Simulation summary

We ran PBEsol on a thin film exposing the (100) face of CoGe (approximately 11 Å thick) and found that its DOS within ~0.2 eV of EF is 0.717 states/eV per atom.

When the (010) surface plane of Ti3MoN2 in Imm2 (slab thickness = 8.3 Å) is calculated with PBEsol, the DOS within ~0.2 eV of EF is 0.851 states/eV per atom.